formula; space group; system; theory; EA [eV]
NV (110) surface; I41md, #109; 4.7 Å film; LDA; 3.70
ordered Mg0.4Zn0.6Te (100) surface; I-4m2, #119; 8.8 Å film; HSE06; 3.17
SrCaMgP2; Cmc21; (010) surface, 8.2 Å film; TASK; 0.43
N2SeZr2 (10-11) surface; P63/mmc, #194; 6.1 Å film; HSE06; 4.70
HOSeY (100) surface; P21/m, #11; 10.3 Å film; r2SCAN+D3(BJ); 2.83
CF2N2Sr2 (11-20) surface; P-3m1, #164; 10.0 Å film; HISS; 0.84
Al2As2InN (11-20) surface; P3m1, #156; 5.8 Å film; TASK; 3.83
ordered Cd0.25Zn0.75Te (010) surface; Cm, #8; 4.4 Å film; HSE06; 2.83
Al2InP2Sb (11-20) surface; P3m1, #156; 4.1 Å film; LDA; 3.89
CdMgS3Zn (010) surface; Imm2, #44; 7.9 Å film; HSE06; 3.44
Cl2HTl; P21/m, #11; atomically thin sheet, 1 layer; SCAN+rVV10; 3.49
antifluorite Li2O (110) surface; -; 8.1 Å film; r2SCAN; 1.18
I2S2Ti; -; vanadium substituting for titanium in a sheet, 1 in 8; HISS; 4.54
perovskite GeO3Zn (001) surface; Pnma, #62; 5.0 Å film; r2SCAN; 4.75
BBaF5 (100) surface; Pmn21, #31; 5.0 Å film; r2SCAN; 1.34
Mg3SSe2 (010) surface; Cc, #9; 18.6 Å film; LDA; 3.80